Computed values

Compound; Case; Functional; Remark; C_Q(¹⁷O) [MHz]
amorphous InGaZnO4; "O atom (bonded to 4 Zn; 3.13 Å from the defect) at an O vacancy (charge 0; the missing O was bonded to 1 In, 1 Ga and 1 Zn; nearest metals Ga at 1.7 Å, Zn at 1.8 Å, In at 2.4 Å, Zn at 3.2 Å and In at 3.4 Å)"; LAK on r2SCAN geometries; "such values missed their lab check; a learned potential made the glass"; -1.66